Calculated properties

When the gas-phase dissociative electron attachment e⁻ + AlH(iPr) → AlH + iPr⁻ is calculated with CCSD(T)//ωB97X-D3(BJ) (remark: not checked against measurements), the 0 K thermochemical threshold energy is 1.72 eV.

When the reaction OH* + N2H4 → NHNH2* + H2O (surface group's replacement) on amorphous InGaZnO₄ with 6.9 × 10¹⁴ OH groups/cm² (calculated in a cell of 1.16 square nanometers) is calculated with HSE06-D3(BJ)//r²SCAN+rVV10 (remark: one patch of a glass that a learned potential made), the calculated pre-reaction bandgap of the thin slab with surface states included is 3.01 eV, the E_HOMO − E_vac of the slab before the reaction step is -6.69 eV, the slab LUMO energy relative to vacuum before the reaction step is -3.68 eV, the calculated energy gap of the thin slab including surface states at the reaction's saddle point is 2.95 eV, the calculated electronic gap of the thin slab model with its surface states following the reaction and release of any volatile product is 2.96 eV and the vacuum-aligned highest occupied eigenvalue of the slab in the final state without any gas-phase product is -5.97 eV.

We ran PBE0-D3(BJ)//ωB97X-D3(BJ) on the vapor-phase elimination of atomic F from PbF₄ to give PbF₃ (remark: not checked against measurements) and found that its bond dissociation energy at 0 K is 2.87 eV.

When the gas-phase dissociation TaF4(NHtBu) → TaF4 + NHtBu is calculated with B2GP-PLYP-D3(BJ)//ωB97X-D3(BJ) (remark: not checked against measurements), the bond dissociation energy at 0 K is 4.19 eV.

When HfCl4 adsorbed on hydroxylated monoclinic HfO2(-111), with 2.3 terminal OH and 2.3 bridging OH per nm² (1.31 nm² cell) is calculated with ωB97M-V//r²SCAN+rVV10 (remark: not checked against measurements), the molecular adsorption energy (negative if bound) is -3.20 eV.

We ran ωB97M-V/SMD//B3LYP-D4 on the wet-etch step in which aqueous OH⁻ cleaves Si(OH)F₂-F at the Si-F bond (3 additional explicit H₂O, etchant at 1 mol L⁻¹, alternative pathway (associative) rather than the lowest found) (remark: this method missed its lab check) and found that its Gibbs energy of activation at 25 °C taken as the largest increase from the reactants or any preceding minimum is 52.6 kJ/mol.

We ran RPBE//r²SCAN+rVV10 on H2 adsorbed on ruthenium (0001) surface with an ordered (2×2) oxygen adlayer in hcp hollows at 1/4 monolayer coverage (cell footprint 1.01 nm²) (remark: not checked against measurements) and found that its molecular adsorption energy (negative if bound) is -0.25 eV.

We ran HSE06 ΔSCF on r²SCAN+rVV10 geometries on an O atom (bonded to 2 O) of gaseous ozone (O3) (molecule in isolation) and found that its O 1s photoelectron peak position on a vacuum-referenced binding-energy scale calibrated with one experimental line is 547.52 eV and its O 1s BE shift from O with 2 bonded H neighbors in H₂O vapor is 7.62 eV.

We ran RPBE//rev-vdW-DF2 on SiCl₂I(ads) → SiCl₂(ads) + I(ads) on Si-terminated tetragonal MoSi₂(112) and found that its E_a from the adsorbed reactant is 0.48 eV.

When the surface dissociation step TiCl₄* + * → TiCl₃* + Cl* on N/Ti-terminated TiN(100) is calculated with harmonic transition-state theory on rev-vdW-DF2 (remark: this method missed its lab check on barriers), the base-10 logarithm of the forward reaction rate constant in s⁻¹ at 200 °C is 0.3, the base-10 logarithm of the forward reaction rate constant in s⁻¹ at 300 °C is 2.6, the base-10 logarithm of the forward reaction rate constant in s⁻¹ at 400 °C is 4.2, the log10 of the backward rate constant in site⁻¹ s⁻¹ at 300 °C and unit coverages is 9.6 and the common logarithm of the reaction probability per molecule striking the surface from the gas at 300 °C is 0.0.

When L10 RhV (r2SCAN lattice parameters and atomic positions) is calculated with HSE06 + Boltzmann transport with a constant mean free path (remark: not checked against measurements; the lattice has imaginary phonons at 295 K in one or more functionals), the transverse orbital magnetoresistance Δρ/ρ at Bλ = 100 T nm (averaged over three axes) is 0.31 %, the transverse orbital magnetoresistance Δρ/ρ at Bλ = 1000 T nm (averaged over three axes) is 9.8 %, the orbital contribution to the longitudinal magnetoresistance at Bλ = 100 T nm, averaged over x, y and z is 0.12 % and the orbital contribution to the longitudinal magnetoresistance at Bλ = 1000 T nm, averaged over x, y and z is 3.9 %.

We ran r²SCAN+rVV10 on rock-salt ZnO doped with 25 at.% Mg (cation basis) (cell and ions relaxed to zero stress, single Zn₃₆Mg₁₂O₄₈ SQS cell) (remark: this method missed its lab check) and found that its relative energy with respect to the wurtzite phase is 50.0 meV per formula unit.

When As on Ge's site next to N on Ge's site in diamond-cubic Ge (space group Fd-3m) (at the measured lattice, charge 0, atom: As with 3 Ge at 2.45 to 2.46 Å and 1 N at 3.14 Å, part of the defect) is calculated with r2SCAN meta-GGA, the net Bader charge on As in the ground state is -0.34 e.

When the initial uptake of MoCl5 with no inhibitor on disordered RuO2 layer on Ru(0001), with 3.8 OH per nm² (a model of ruthenium's native oxide) versus amorphous SiO2 with 4.1 OH per nm² (partial pressure of the precursor: 10 Pa) is calculated with transition-state theory on rev-vdW-DF2//r²SCAN+rVV10 (no better than guessing on published processes) (remark: this method missed its lab check on sticking probabilities; first steps on ideal surfaces, not a film's selectivity; one patch of a glass that a learned potential made; the limits are for a further step that takes 1 s or no time; the slab has a lower form; this approach missed its lab check on selectivity; uptake on SiO2 may be too low; uptake on oxidised Ru may be too high), the lower-bound estimate of the decadic logarithm of the uptake-rate ratio of oxidised Ru to SiO₂ at 400 °C is -0.5, the lower-bound estimate of the decadic logarithm of the uptake-rate ratio of oxidised Ru to SiO₂ at 550 °C is -3.0, the upper limit of the common logarithm of the ratio of the uptake rate on oxidized ruthenium to that on SiO₂ at 400 °C is 2.5 and the upper limit of the common logarithm of the ratio of the uptake rate on oxidized ruthenium to that on SiO₂ at 550 °C is 2.8.

When the etch step (*N)2(*NH)SiF + H2O(g) → (*N)2SiF(OH)···*NH2 (H2O adding across the Si-N back bond (to *NH); biaxially strained by -2%) on β-phase Si₃N₄ (0001) surface functionalized with NH₂ at 6.0 groups/nm² and NH at 6.0 groups/nm² (computational cell spanning 1.44 nm² in the surface plane) is calculated with HSE06-D3(BJ)//r²SCAN+rVV10 with a CCSD(T) cluster correction (remark: r2SCAN+rVV10 missed its lab check on barriers), the ΔE‡ relative to the adsorbed reactants is 1.99 eV, the saddle-point energy relative to the separated-reactant asymptote is 1.58 eV and the reverse barrier height is 0.84 eV.

We ran ωB97X-D3(BJ) on gaseous V(NMe2)⁺ (quartet, cation of: (dimethylamido)vanadium) and found that its d(V–N) is 1.787 angstrom.